Calculated properties

DFT-PBEsol run on Ga6Al3As5TeSb3 in P31m, #157, middle pair finished: computed gap between filled and empty levels = 0.000 eV
AM05 run on Li2MgCdBi2 in P-4m2, #115, Be incorporated on the Mg sublattice (Be(Mg)), 1 in 4 finished: computed gap between filled and empty levels = 0.000 eV
DFT (LDA) run on ZnCr2SnO6 in R3, #146, neutral antisite Cr on the Sn sublattice (Cr(Sn)), 40-atom cell finished: computed gap between filled and empty levels = 0.000 eV
mBJ run on monoclinic aluminum niobate, Sn incorporated on the Nb sublattice (Sn(Nb)), 25% Sn finished: computed gap between filled and empty levels = 3.890 eV